Computed values

Mn₃PO₇ (R3m) by LDA → atomic volume 11 A^3/atom
TiTaCSi (R3m), at 4.5 GPa by PBE → (V − V0)/V0 -2.356 %
ordered Sc₀.₂₅Ga₀.₅Al₀.₂₅N (P4mm) by PBE → atomic volume 10 A^3/atom
zinc blende GaSb by LDA → atomic volume 28 A^3/atom
CoAl (P6̄m2) by PBEsol → electronic DOS in a window of about ±0.2 eV centered on the Fermi energy 0.663 states/eV per atom, Fermi velocity averaged over the Fermi surface 4.413 10⁵ m/s, spin polarization ratio near the Fermi energy -8.57 %, maximum site-projected spin moment 0.582 μB
Hf₄N₃ (I4/mmm) by PBEsol → length of lattice vector a 4.487 Å, lattice parameter c 9.032 Å, theoretical density 13.81 g/cm³, mean NN distance 2.208 Å, shortest Hf–neighbor distance in the first coordination shell 2.160 Å, longest Hf–neighbour distance in the first coordination sphere 2.258 Å
Sr₃HfTi₂O₉ (P4/mmm), at 4 GPa by PBE → calculated band gap Eg 1.9 eV
VS₂, 2D sheet by LDA → electronic DOS in a window of about ±0.2 eV centered on the Fermi energy 0.764 states/eV per atom, maximum site-projected spin moment 0.000 μB
InGa₃Al₂As₆ (P3m1), +0.5% biaxial strain in the (11-20) plane by HSE06@PBE → calculated band gap Eg 1.0 eV
ordered KCl₀.₅Br₀.₅ (R3̄m), -2% biaxial strain in the (0001) plane by vdW-DF2 → lowest Γ-point phonon frequency excluding acoustic modes (imaginary reported as negative) 91.52 cm^-1
LuYAl2O6 (P4/mmm) by PBEsol → average electron effective mass 0.44 m_0
L12 Ni3Pt (Pm-3m) by PBEsol → theoretical density 13.18 g/cm³, mean NN distance 2.548 Å, length of lattice vector a 3.603 Å, average distance from the Ni site to its 12 nearest neighbors 2.548 Å; vs lab value: a = 3.67 Å (cP4)